DFT results

Rb2CaVF6 in Fm-3m, No. 225
functional: r2SCAN+U
electrons per atom (filled shells, Rb 4p): 6.0
band centre from the valence band top (filled shells, Rb 4p): -11.90 eV
electrons per atom (filled shells, V 3d): 3.4
band centre from the valence band top (filled shells, V 3d): -0.80 eV
electrons per atom (filled shells, F 2p): 5.8
band centre from the valence band top (filled shells, F 2p): -6.03 eV

ZnS2O6Cl2 in P-3, No. 147
functional: r2SCAN + SOC
valence spin splitting: 0.00 meV
valence spin splitting coefficient α: 0.00 eV Å
conduction spin splitting: 0.00 meV
conduction spin splitting coefficient α: 0.00 eV Å

Cs3AcV2O8 in P-3m1, No. 164
functional: HSE
calculated least direct gap: 5.14 eV
calculated band gap with spin-orbit coupling: 5.05 eV
calculated least direct gap with spin-orbit coupling: 5.05 eV

PbBeGeO4 in Cm, No. 8
functional: r²SCAN
hole mass (along b): 0.75 m_e
hole mass (at 9° from the normal to the ab plane): 4.3 m_e
hole mass (at 9° from a): 11 m_e

PaCr2B6 in Immm, No. 71
functional: r²SCAN
states at the Fermi level: 0.44 per eV per atom

LaRhZnGe2 in I-4m2, No. 119
functional: r²SCAN
unscreened plasma energy of free electrons: 3.73 eV
least unscreened plasma energy over polarisations: 3.53 eV
lowest plasmon: 14.94 eV
sunlight absorbed by an opaque piece: 47 %
daylight through a 10 nm film: 26 %
width of hyperbolic range: 0.00 eV

Y3Ni2Ge3 in Cmcm, No. 63
functional: r²SCAN
formation energy: -0.9 eV per atom

YPtCuSi2 in I-4m2, No. 119
functional: r²SCAN
colour CIELAB (L*): 72
colour CIELAB (a*): 2
colour CIELAB (b*): 2
colour CIELAB (C*): 3